Simulation summary

1. BrCl (Cmcm), +1% biaxial strain in the (100) plane, other dimensions held: PBE0 theoretical band-gap energy 3.90 eV
2. Lu2OSeF2 (R-3m): DFT-r2SCAN lowest optical phonon frequency at Γ (imaginary shown as negative) 53.80 cm⁻¹, orientationally averaged electronic relative permittivity εr,∞ 4.629, directionally averaged long-wavelength refractive index 2.151, birefringence Δn (ne − no) -0.068
3. Zr-Fe-Rh-Ga compound ZrFeRhGa (#216), +1.5% isotropic strain within the (001) plane: BLYP density of states N(E) averaged over approximately EF ± 0.2 eV 0.237 states/eV per atom, ⟨vF⟩ 2.471 10⁵ m/s, strain energy per atom 5.306 meV per atom, mean in-plane normal stress in the tension-positive convention 3.790 GPa
4. Ti-Ru-Cu compound Ti3Ru4Cu (#47): DFT-PBEsol lowest optical phonon frequency at Γ (imaginary shown as negative) 80.55 cm⁻¹, electron-phonon mass enhancement parameter λ 0.422, average distance an electron travels between collisions at 300 K 6.013 nm
5. AgSiAs (R3m): PET-OMat-S (machine-learned potential) ΔEf 0.06 eV atom⁻¹
6. Nb-Mn-Fe compound NbMnFe (#74): rMS-RPBEl volume 12.7 A^3/atom
7. La2Fe2Si2C (C2/m): PET-OMat-S (machine-learned potential) volume 17.8 A^3/atom
8. AlNb2Ru3 (P4/mmm): HSEsol density of states N(E) averaged over approximately EF ± 0.2 eV 0.412 states/eV per atom
9. ZnSb2Te (#160): rVV10 lowest optical phonon frequency at Γ (imaginary shown as negative) 32.73 cm⁻¹
10. In2ZnSiN4 (#6): RPA@r2SCAN ΔEf -0.29 eV atom⁻¹
11. AgAl6 (C2/m): DFT-PBEsol volume 16.3 A^3/atom
12. AlB2P2Sb (#156): SCAN direction-averaged hole mass mh (harmonic mean) 0.279 m_e